[HSE06 on r²SCAN geometries] amorphous InGaZnO_x (In/Ga/Zn molar ratio 4/1/1), Ga atom (bonded to 6 O; 3.90 Å from the defect) at an O vacancy holding two H (charge 0; as two H on metals; the missing O was bonded to 3 In and 1 Zn; nearest metals In at 2.1 Å, In at 2.1 Å, In at 2.1 Å, In at 3.3 Å and In at 3.8 Å) (remark: such values missed their lab check; a learned potential made the glass; includes a lasting rearrangement of the glass): ⁷¹Ga NMR quadrupolar coupling parameter C_Q = -23.3 MHz
[transition-state theory on HSE06-D3(BJ)//r²SCAN+rVV10] otherwise clean silicon (001) surface with (2×1) terraces separated by rebonded SB steps, reaction H* + H* → H2(g) (recombinative desorption) at two neighbouring rebonded atoms at a step's foot (Ge-H and Ge-H), periodic surface cell, 4.73 nm² (remark: r2SCAN+rVV10 missed its lab check on barriers; a structure isn't fully relaxed; the steps were kept buckled, though a level form with spins is lower in some methods): log10 of k in 1/s for the activated step at a temperature of 400 °C = 1.8, log10 of k in 1/s for the activated step at a temperature of 600 °C = 4.5, log10 of k in 1/s for the activated step at a temperature of 800 °C = 6.1, log10 of k in 1/s for the activated step at a temperature of 1000 °C = 7.3
[transition-state theory on rev-vdW-DF2//r²SCAN+rVV10] alpha-cristobalite SiO₂ (101) surface, single silanol coverage 4.9 /nm², reaction O-SiMe3* + O3 → O-SiMe2(OOOMe)* (oxidant's insertion; following O-H* + SiMe3(NMe2) → O-SiMe3* + HNMe2; the grafted Si is bonded to one O of the surface), periodic surface cell, 1.63 nm² (remark: not checked against measurements; one determinant describes ozone poorly): log10 of the reaction rate per free site in s⁻¹ from the gas at 1 Torr and 100 °C = -9.8, log10 of the reaction rate per free site in s⁻¹ from the gas at 1 Torr and 200 °C = -7.4, log10 of the reaction rate per free site in s⁻¹ from the gas at 1 Torr and 300 °C = -5.9, log10 of the reaction rate per free site in s⁻¹ from the gas at 1 Torr and 400 °C = -4.8, log10(k/s⁻¹) from the adsorbed state at 100 °C = -2.8, log10(k/s⁻¹) from the adsorbed state at 200 °C = 0.1
[r²SCAN] a-InGaZnO₄ (cooling rate 3 K/ps), Ga atom (bonded to 4 O; to 5 O without the defect; 2.45 Å from the defect) at an O vacancy (charge 0; the missing O was bonded to 2 Ga and 2 Zn; nearest metals Ga at 1.5 Å, Zn at 1.8 Å, Zn at 1.9 Å, Ga at 2.4 Å and Zn at 3.5 Å) (remark: not checked against measurements; a learned potential made the glass; with the core hole its sign may differ): initial-state Ga 1s core-level binding energy shift relative to the Ga average in the defect-free film = -0.02 eV, Ga 1s binding energy shift without final-state effects, relative to the same atom in the absence of the defect = 0.06 eV